compound, symmetry, case, theory, result
SnPd₂Li, Fm3̄m, (221) slab, r²SCAN, workfunction 3.9 eV
LiGeSi3As4, Pbam, start: r²SCAN, GW (G0W0@r²SCAN), computed electronic band gap 1.5 eV